Simulation summary

Formula  Space group  System  Method  Remark  Result
orthorhombic Pd3 V2(0 0 1) slab  Cmcm  6.5 Å film  DFT (PBEsol)  doubtful  E_surf 2.01 J/m2
NbMoSi  P-62m  (10-10) surface, 11.9 Å film  DFT (r2SCAN)  -  E_vac − E_F 4.34 eV
trigonal As1 C1 Nb1 Ta1  P3̄m1  point defect Si_As, 1 in 8  DFT (PBEsol)  -  energy of substitution 0.38 eV
tetragonal Fe4 Ga1 Hf5  P4/mmm  -  hybrid DFT (HSE06)  doubtful: it includes the strain energy of another functional's geometry  formation energy per atom -0.01 eV/atom
tetragonal Ag1 In3 Sb2 Te2  P4̄m2  -  DFT (LDA)  -  elastic stiffness coefficient c33 62.76 GPa; elastic stiffness coefficient c44 24.13 GPa; Poisson's ratio (Hill) 0.330
TiV2N  P4/nmm  -  DFT (r2SCAN)  -  a 3.021 angstrom; unit cell dimension c 10.18 angstrom
Nb2CoPtGe2  Pmc21  -  DFT (r2SCAN)  -  density of states N(E) averaged over approximately E_F ± 0.4 eV 0.566 states/eV per atom; mixing energy relative to NbCoGe and NbPtGe in the Pnma structure -1.445 meV/atom
trigonal Er1 O8 P2 Rb3  P3̄m1  point defect Cs_Rb (12-fold site), 16.7% Cs  DFT (r2SCAN)  -  total spin moment per cell 6 Bohr magnetons; highest spin moment of any atom 2.922 Bohr magnetons